crystal; space group; case; theory; lattice constant a [Å]; lattice constant c [Å]; mean distance from the doped site to its 4 nearest neighbours [Å]; change in volume per atom [%]
Ga2AlAs3; I-4m2, No. 119; Si on the Ga site, sublattice concentration 1/10; DFT-PBE; 4.079; 17.29; 2.436; 0.484